Q: What does r2SCAN give for SrGa2Se4 [Cccm] (+2.4% biaxial strain in the (010) plane, other dimensions held)?
A: The harmonic average of the effective mass of holes over crystal directions is 0.723 m0, the E_strain is 8.600 meV atom⁻¹ and the average in-plane stress (σxx + σyy)/2 (tensile > 0) is 2.058 GPa.